Computed values

| Formula | Space group | Case | Functional | Result | lab value |
|---|---|---|---|---|---|
| BiInHgSe | R3m | - | HSE06 | DOS within ~0.2 eV of E_F 0.043 states/eV per atom | - |
| RhV | Cmmm | - | LDA | DOS within ~0.2 eV of E_F 0.816 states/eV per atom; ⟨v_F⟩ 2.824 10⁵ m/s | - |
| antiperovskite Mn₄N | - | +0.5% uniaxial strain along [001] | r2SCAN+SOC | DOS within ~0.2 eV of E_F 0.857 states/eV per atom; largest atomic spin magnetic moment 3.894 Bohr magnetons; highest atom-resolved orbital moment m_L in absolute value 0.004 Bohr magnetons | unstrained Mn4N (Pm-3m): ordered moment = 3.8 μB (for Mn, 1a site) |
| TaO | P4/nmm | - | MS-PBEl | DOS within ~0.2 eV of E_F 0.608 states/eV per atom; ⟨v_F⟩ 4.227 10⁵ m/s | - |
| Al₃Hf | Pm3̄m | at 12 GPa | r2SCAN | DOS within ~0.2 eV of E_F 0.378 states/eV per atom; ⟨v_F⟩ 8.782 10⁵ m/s | - |
| V5Ru | Cmmm | +0.75% biaxial strain in the (100) plane | LDA | DOS within ~0.2 eV of E_F 0.985 states/eV per atom | - |
| La2CoCuC | P4/mmm | - | vdW-DF | DOS within ~0.2 eV of E_F 0.561 states/eV per atom | - |
| Sn₃Si₆C | Imm2 | +3% biaxial strain in the (001) plane, other dimensions held | PBEsol | DOS within ~0.2 eV of E_F 0.148 states/eV per atom; energy relative to the unstrained structure 20.71 meV/atom; mean biaxial stress (tension positive) 4.784 GPa | - |